Within r2SCAN on HSE06 geometries, a vanadium atom occupying an aluminum lattice site in α-Al$_{2}$O$_{3}$ [R$\bar{3}$c, no. 167] (charge +1, spin 1/2, about C1 symmetry, nucleus: Al with 6 O at 1.85 to 1.96 Å, 3.28 Å from the atom with the most spin) is found to have a spin-up minus spin-down electron count in the atom's Voronoi cell of 0.003 electrons.
A nitrogen atom occupying an oxygen lattice site paired with a zinc atom occupying a tin lattice site in rutile SnO$_{2}$ [P4$_{2}$/mnm, no. 136] (charge -2, spin 1/2, about C2v symmetry, nucleus: Sn with 6 O at 2.02 to 2.07 Å, 4.72 Å from the atom with the most spin) was studied in PBEsol on HSE06 geometries, where its spin-up minus spin-down electron count in the atom's Voronoi cell equals -0.001 electrons.
Interstitial cobalt in cubic GaAs (charge +1, spin 1, about Td symmetry, nucleus: Ga with 4 As at 2.45 to 2.47 Å, 4.71 Å from the atom with the most spin, mean of 12 alike) was studied in PBEsol on HSE06 geometries, where its spin-up minus spin-down electron count in the atom's Voronoi cell equals 0.008 electrons.
Within HSE, a germanium atom occupying a lanthanum lattice site paired with a silicon atom occupying a lanthanum lattice site in hexagonal La$_{2}$O$_{3}$ [P$\bar{3}$m1, no. 164] (charge -1, spin 1/2, about C1 symmetry, nucleus: La with 7 O at 2.32 to 2.75 Å, 3.86 Å from the atom with the most spin) (remark: this charge is never the stable one) is found to have a spin-up minus spin-down electron count in the atom's Voronoi cell of 0.004 electrons, an integrated p spin density inside the atomic PAW sphere of 0.001 electrons, a d-orbital spin population in the atom's PAW sphere of 0.003 electrons and a f-projected spin magnetization within the atom's PAW sphere of 0.001 electrons.
A strontium atom occupying a hafnium lattice site paired with a tantalum atom occupying a hafnium lattice site in ferroelectric orthorhombic HfO$_{2}$ (charge 0, spin 1/2, about C1 symmetry, nucleus: Sr with 8 O at 2.31 to 3.05 Å, part of the defect, 2.32 Å from the atom with the most spin) was studied in HSE (remark: this charge is never the stable one; the electron may be partly the host's own), where its spin-up minus spin-down electron count in the atom's Voronoi cell equals 0.022 electrons, its net s-electron spin within the atom's projector augmented-wave sphere equals 0.007 electrons, its integrated p spin density inside the atomic PAW sphere equals 0.013 electrons, its d-orbital spin population in the atom's PAW sphere equals 0.013 electrons and its f-projected spin magnetization within the atom's PAW sphere equals 0.003 electrons.
Within PBEsol on HSE06 geometries, a nitrogen atom occupying an oxygen lattice site paired with a scandium atom occupying a zirconium lattice site in monoclinic ZrO$_{2}$ (charge +1, spin 1/2, on the O site with 3 Zr at a mean 2.09 Å, about C1 symmetry, nucleus: Sc with 6 O at 2.06 to 2.27 Å and 1 N at 2.13 Å, part of the defect, 2.13 Å from the atom with the most spin) is found to have a spin-up minus spin-down electron count in the atom's Voronoi cell of -0.002 electrons.
Within HSE, interstitial silver in 4H-SiC (4H polytype, charge 0, spin 1/2, about Cs symmetry, nucleus: Ag with 5 C at 2.00 to 2.44 Å and 5 Si at 2.15 to 2.46 Å, part of the defect, 2.15 Å from the atom with the most spin) (remark: this charge is never the stable one) is found to have a spin-up minus spin-down electron count in the atom's Voronoi cell of 0.016 electrons, a net s-electron spin within the atom's projector augmented-wave sphere of -0.001 electrons, an integrated p spin density inside the atomic PAW sphere of 0.005 electrons and a d-orbital spin population in the atom's PAW sphere of 0.008 electrons.
Within PBEsol on HSE06 geometries, a mercury atom occupying a silicon lattice site in zinc-blende Si$_{0.5}$Ge$_{0.5}$ (an ordered alloy, charge -1, spin 1/2, about Cs symmetry, nucleus: Ge with 4 Si at 2.40 to 2.41 Å, 3.82 Å from the atom with the most spin, mean of 2 alike) (remark: sensitive to the k-mesh) is found to have a spin-up minus spin-down electron count in the atom's Voronoi cell of 0.029 electrons.
In on P's site in zinc-blende InP [F-43m] (charge 0, spin 1, about C3v symmetry, nucleus: P with 4 In at 2.56 to 2.57 Å, 4.19 Å from the atom with the most spin, mean of 6 alike) was studied in PBEsol on HSE06 geometries, where its spin-up minus spin-down electron count in the atom's Voronoi cell equals 0.072 electrons.
Substitutional niobium in diamond-cubic Ge (at the measured lattice, charge -1, spin 1, about Td symmetry, nucleus: Ge with 3 Ge at 2.44 Å and 1 Nb at 2.53 Å, 2.53 Å from the atom with the most spin, mean of 4 alike) was studied in PBEsol on HSE06 geometries, where its spin-up minus spin-down electron count in the atom's Voronoi cell equals 0.047 electrons.
Te on Si's site next to interstitial F in diamond cubic Si [Fd-3m] (charge 0, spin 1/2, about C3v symmetry, nucleus: Si with 4 Si at 2.35 to 2.36 Å, 5.79 Å from the atom with the most spin, mean of 6 alike) was studied in PBEsol on HSE06 geometries (remark: the cell is far too small for this state; sensitive to the k-mesh), where its spin-up minus spin-down electron count in the atom's Voronoi cell equals 0.006 electrons.
Within HSE, a technetium atom occupying an indium lattice site in cubic In$_{2}$O$_{3}$ (charge +3, spin 1/2, on the In site with 6 O at a mean 2.19 Å, about C2 symmetry, nucleus: Tc with 6 O at 1.78 to 2.18 Å, part of the defect and with the most spin) is found to have a spin-up minus spin-down electron count in the atom's Voronoi cell of 0.780 electrons, a net s-electron spin within the atom's projector augmented-wave sphere of 0.003 electrons, an integrated p spin density inside the atomic PAW sphere of 0.002 electrons, a d-orbital spin population in the atom's PAW sphere of 0.754 electrons and a f-projected spin magnetization within the atom's PAW sphere of 0.001 electrons.
A mercury atom occupying a silicon lattice site in β-Si$_{3}$N$_{4}$ [P6$_{3}$/m, no. 176] (charge +1, spin 3/2, about C1 symmetry, nucleus: Si with 4 N at 1.71 to 1.74 Å, 1.74 Å from the atom with the most spin, the lower in isotropic coupling's size of 2 such) was studied in HSE (remark: the ground state is unsure), where its spin-up minus spin-down electron count in the atom's Voronoi cell equals 0.005 electrons, its net s-electron spin within the atom's projector augmented-wave sphere equals -0.003 electrons, its integrated p spin density inside the atomic PAW sphere equals -0.007 electrons and its d-orbital spin population in the atom's PAW sphere equals 0.008 electrons.
A zirconium atom occupying an aluminum lattice site paired with an aluminum vacancy defect in wurtzite AlN (charge +1, spin 3/2, about Cs symmetry, nucleus: N with 2 Al at 1.84 to 1.85 Å and 1 Zr at 1.96 Å, 3.27 Å from the atom with the most spin) was studied in r2SCAN on HSE06 geometries (remark: the ground state is unsure), where its spin-up minus spin-down electron count in the atom's Voronoi cell equals 0.185 electrons.
A zinc atom occupying a gallium lattice site paired with interstitial hydrogen in 3C-GaP (charge -1, spin 1/2, about Cs symmetry, nucleus: Ga with 4 P at 2.34 to 2.37 Å and 1 H at 2.54 Å, 3.85 Å from the atom with the most spin, mean of 2 alike) was studied in PBEsol on HSE06 geometries (remark: this charge is never the stable one), where its spin-up minus spin-down electron count in the atom's Voronoi cell equals 0.019 electrons.
Ni on Mg's site in MgO [Fm-3m] (charge +1, spin 1/2, about D4h symmetry, nucleus: Ni with 6 O at 1.94 to 2.13 Å, part of the defect and with the most spin) was studied in DD-PBE0 on HSE06 geometries, where its spin-up minus spin-down electron count in the atom's Voronoi cell equals 1.002 electrons.
Substitutional aluminum paired with substitutional oxygen in cubic diamond (C) (charge 0, spin 1/2, about Cs symmetry, nucleus: C with 3 C at 1.48 to 1.50 Å, with the most spin) was studied in r2SCAN on HSE06 geometries, where its spin-up minus spin-down electron count in the atom's Voronoi cell equals 0.668 electrons.
Within DD-PBE0 on HSE06 geometries, a tantalum atom occupying a gallium lattice site in monoclinic Ga$_{2}$O$_{3}$ (charge +1, spin 1/2, on the Ga site with 6 O at a mean 2.00 Å, about Cs symmetry, nucleus: Ta with 6 O at 1.97 to 2.14 Å, part of the defect and with the most spin) (remark: sensitive to the k-mesh) is found to have a spin-up minus spin-down electron count in the atom's Voronoi cell of 0.726 electrons.